We ran PET-OMat-S (machine-learned potential) on Ni₃Sn₂Zr₂ (R3m) and found that its minimum optical phonon frequency ω_min at the Γ point (imaginary modes negative) is 91.97 cm⁻¹.
We ran MACE-MPA-0 (machine-learned potential) on NbSnY (P4/nmm) and found that its minimum optical phonon frequency ω_min at the Γ point (imaginary modes negative) is 74.90 cm⁻¹.
We ran PET-MAD-S 1.6 (machine-learned potential) on Ge₃SeTe₂ (P3m1) and found that its minimum optical phonon frequency ω_min at the Γ point (imaginary modes negative) is 50.63 cm⁻¹.
We ran DFT-PBEsol on Al₄CoIrRh₂ (R3̄m) and found that its minimum optical phonon frequency ω_min at the Γ point (imaginary modes negative) is 146.3 cm⁻¹.